Compound	Space group	Functional	Result
BeCd3SeTe3	Amm2	hybrid DFT (HSE06)	calculated bandgap 1.75 eV
BaPdZn2	R-3m	DFT-PBEsol	density of states N(E) averaged over approximately E_F ± 0.2 eV 0.608 states/eV per atom; average band velocity magnitude at E_F 4.882 10⁵ m/s; G_H 16.48 GPa; Young's modulus (Voigt–Reuss–Hill average) 44.92 GPa; elastic constant C11 111.2 GPa; elastic constant C12 56.50 GPa